| crystal | symmetry | system | theory | quadrupole splitting (QS) at the Au site [mm/s] | electric field gradient (EFG) Vzz at gold nuclei [×10²¹ V/m²] | EFG asymmetry parameter η at the Au site |
|---|---|---|---|---|---|---|
| AuGeLa4N | Cmcm | 197Au nuclear gamma resonance (NGR) spectrum | DFT-r2SCAN | 6.19 | 58.4 | 0.04 |
| Pd4AuBi | C2/m | 197Au Mössbauer spectrum | DFT-r2SCAN | 1.92 | 17.9 | 0.20 |